Calculated properties

zinc-blende GaP in F-43m, Ge on P's site, charge -1, atom: P with 4 Ga at 2.34 to 2.37 Å, 3.9 Å from the defect by r2SCAN ΔSCF (remark: such values missed their lab check, which had only other elements; one k-point can split like atoms by about 0.3 eV) → core-level P 2p binding-energy shift (relative to the perfect crystal) -0.34 eV, initial-state part of the P 2p shift (relative to the perfect crystal) -0.33 eV, final-state (screening) part of the P 2p shift (relative to the perfect crystal) -0.01 eV